compound; system; functional; remark; result
unimolecular decomposition of GaCl2(g) to GaCl(g) and Cl(g); -; r2SCAN-D4//ωB97X-D3(BJ); not checked against measurements; ΔE_diss(0 K) 2.24 eV
H2S adsorbed on dried amorphous SiO2, with strained, exposed Si and 1.4 free OH per nm²; coverage 0.69 per nm², intact; RPA+rSE@PBEsol//r2SCAN+rVV10; "the same calculation in CCSD(T)-corrected RPA+rSE missed its lab check; one small patch, and a learned potential made the glass; the surface is metastable, as it has a lower form"; adsorbate binding energy E_b (more negative = stronger binding) -0.49 eV